With HSE06 with spin-orbit coupling where it matters, we obtain for Be6 Ge3 N20 Si7 Zn4 in P2$_1$, no. 4 an electron effective mass of 0.62 m_e.